According to GGA-PBE, BiSbS3 (space group C2) (+3.6% biaxial strain in the (100) plane) has a unit-cell parameter a of 10.22 Å, a b-axis lattice constant of 8.528 Å, a lattice parameter c of 7.224 Å, a D_calc of 4.674 g/cm^3, a mean NN distance of 2.537 Å and a minimum first-shell coordination distance d_min of Bi of 2.610 Å.